Computed values

| Formula | Space group | Case | Method | Remark | Formation energy per atom [eV/atom] |
|---|---|---|---|---|---|
| As5P3O12 | P1 | - | PBE+D3(BJ) | - | -1.36 |
| GaAl3PSb2As | No. 6 | - | GGA-PBEsol | - | -0.26 |
| Re6InGeC2 | No. 123 | - | GGA-PBE | - | 0.52 |
| K2WAgI6 | Fm-3m | - | GGA-PBEsol | - | -0.60 |
| WCo2Cu intermetallic | No. 156 | - | PW91 | doubtful: it includes the strain energy of another functional's geometry | 0.31 |
| HfSi4C3Ge2 | R3m | - | LDA | doubtful: it includes the strain energy of another functional's geometry | 0.05 |
| AsSbSeTe2 | No. 11 | - | LDA | - | -0.12 |
| titanium molybdenum rhenium selenide (TiMo2ReSe8) | No. 187 | - | rev-vdW-DF2 | - | -0.61 |
| Zr2SSe3 | No. 164 | P-3m1 chemical order, 25% hetero-pairs | vdW-DF-cx | doubtful: it includes the strain energy of another functional's geometry | -1.44 |
| Sr2HfGeO6 | Fm-3m | - | GGA-PBEsol | - | -2.90 |
| cesium gold bismuth iodide (Cs2AuBiI6) | No. 123 | - | LDA | doubtful: it includes the strain energy of another functional's geometry | -1.02 |
| Zn4GeSi3N8 | No. 81 | - | r²SCAN | - | -0.84 |